When a freestanding sheet of SnFBr (P2$_1$/m) (3-layer) is calculated with HSE06 hybrid DFT, the calculated E$_g$ is 4.18 eV.
When Ti$_2$InAl (P4/mmm) is calculated with HISS, the compression modulus is 119 GPa.
When $\mathrm{Os_{Ru}}$ in SrRu$_2$O$_6$ (P-31m) (1/6 substitution) is calculated with GAM (remark: doubtful: it includes the strain energy of another functional's geometry), the substitution energy is -0.41 eV.
When Sn$_6$Se$_5$ (C2/m) is calculated with DFT-LDA, the electronic DOS in a window of about ±0.4 eV centered on the Fermi energy is 0.337 states/eV per atom.
We ran DFT (PBEsol) on orthorhombic BiMnO$_3$(100) (thickness t = 5.6 Å) and found that its ionization potential is 4.88 eV.
We ran HSE03 on HfZr2NbN4 (P4/mmm) and found that its calculated E$_g$ is 0.00 eV.
When Pt$_8$Al(100) (I4/mmm) (thickness t = 16.5 Å) is calculated with r2SCAN+SOC, the electronic DOS in a window of about ±0.2 eV centered on the Fermi energy is 0.983 states/eV per atom.
When Mg$_4$CuGa (C2/c) is calculated with DFT (PBEsol), the wavenumber of the lowest-lying optical phonon at the Brillouin zone centre (negative if imaginary) is 68.05 cm-1.
When Zn$_2$GeSi$_2$O$_8$ (C2/m) is calculated with rigid-ion Morse (force field) (remark: doubtful: it relaxed to a cell whose proportions differ from the given one's by over 8%), the compression modulus is 143 GPa.
When a neutral H interstitial in TaWMo2N4 (P-3m1) (32-atom cell) is calculated with r2SCAN meta-GGA, the maximum change in position of a host atom is 0.080 Å.
We ran HSE06 hybrid DFT on a neutral Br vacancy in a sheet of Ac2SiBr2 (35-atom cell) (remark: doubtful) and found that its net spin magnetic moment per cell is 1 μB.
We ran HSE06 hybrid DFT on a neutral Sn vacancy in Zn2SnSiN4 (I-4) (40-atom cell, from the pure elements) (remark: doubtful: it includes the strain energy of another functional's geometry) and found that its E$_f$ is 6.94 eV.
We ran HSE06 hybrid DFT on VMo$_2$ (C2/m) and found that its calculated E$_g$ is 0.00 eV.
When $\mathrm{O_{F}}$ (site 3 of 3) in Ruddlesden-Popper K$_3$Ni$_2$F$_7$ (1/14 substitution) is calculated with HSE06 hybrid DFT (remark: not the ground state), the calculated occupied-unoccupied gap is 2.494 eV, the net spin magnetic moment per cell is 9 μB and the largest on-site spin moment is 1.851 μB.
We ran DFT (PBEsol) on CaAg$_2$S$_2$(11-20) (P-3m1) (thickness t = 8.3 Å) and found that its calculated E$_g$ is 0.97 eV.
We ran PBEsol+SOC on UAsS(100) (P4/nmm) (thickness t = 3.8 Å) and found that its vacuum work function is 4.97 eV.
When $\mathrm{Te_{As}}$ (site 6 of 6) in Ga$_4$PAs$_3$ (Cm) (1/12 substitution) is calculated with r2SCAN+SOC (remark: doubtful: it includes the strain energy of another functional's geometry), the substitution energy is 1.39 eV.
We ran DFT (PBEsol) on BaSi$_2$ (C2/m) and found that its electronic DOS in a window of about ±0.2 eV centered on the Fermi energy is 0.371 states/eV per atom.
When BaSrAgCuO$_4$ (Pmmm) is calculated with DFT (PBEsol), the isotropic aggregate V$_S$ is 2.939 km s⁻¹ and the elastic Debye temperature θ$_D$ is 398.5 K.
We ran r2SCAN meta-GGA on neutral $\mathrm{V_{Te}}$ (site 3 of 5) in La$_4$AsTe$_7$ (P-4m2) (calculated in a cell of 24 atoms) and found that its mean radial displacement of the defect's first coordination shell (positive outward) is -0.006 Å and its maximum change in position of a host atom is 0.061 Å.
We ran HSE12s on LaIrSn$_3$(100) (I4mm) (thickness t = 4.8 Å) and found that its calculated E$_g$ is 0.00 eV.
We ran HSE03 on Bi substituting for Se in PdSiS2Se (C2/m) (1 in 6) and found that its calculated occupied-unoccupied gap is 0.731 eV, its net spin magnetic moment per cell is 1 μB and its largest on-site spin moment is 0.176 μB.
We ran r2SCAN meta-GGA on MnAuZn$_2$(100) (I-4m2) (thickness t = 8.0 Å) and found that its net spin moment is 1.07 μB/atom.
We ran r2SCAN meta-GGA on Ag$_3$PSe$_4$ (I-42m) and found that its median optical transition energy is 3.810 eV.